Computed values

PBEsol+DMFT run on CrNi5 [Amm2, #38] finished: calculated bandgap = 0.00 eV
HSEsol+SOC run on PbO2 [Pnnm] (remark: doubtful: the gap is so narrow that the bands may be crossed or inverted) finished: calculated bandgap = 0.08 eV [measured: PbO2 (β, P42/mnm): optical gap = 1.7 eV]